wurtzite GaN, nickel interstitial, charge +1, spin 1/2, about Cs symmetry, nucleus: Ga with 4 N at 1.89 to 2.05 Å and 1 Ni at 2.42 Å, 2.42 Å from the atom with the most spin
functional: PBEsol on HSE06 geometries
⁶⁹Ga nuclear quadrupole coupling eQV_zz/h: -26.5 MHz
spin density integrated over the atom's Voronoi cell: -0.002 electrons

InGaZnO4 (indium gallium zinc oxide) (space group P2/m), complex of a zinc monovacancy and silicon at the gallium position, Ga and Zn ordered in rows, charge 0, spin 1/2, about C1 symmetry, nucleus: Ga with 4 O at 1.83 to 1.88 Å, 2.45 Å from the atom with the most spin
functional: PBEsol on HSE06 geometries
remark: this charge is never the stable one
⁶⁹Ga nuclear quadrupole coupling eQV_zz/h: -16.0 MHz
spin density integrated over the atom's Voronoi cell: -0.003 electrons

monoclinic Ga2O3, complex of a gallium monovacancy and titanium at the gallium position, charge 0, spin 1, on the Ga site with 4 O at a mean 1.84 Å and the Ga site with 4 O at a mean 1.84 Å, about C2h symmetry, nucleus: Ga with 6 O at 1.92 to 2.08 Å, 1.98 Å from the atom with the most spin, mean of 4 alike
functional: r2SCAN on HSE06 geometries
⁶⁹Ga nuclear quadrupole coupling eQV_zz/h: 11.3 MHz
spin density integrated over the atom's Voronoi cell: -0.007 electrons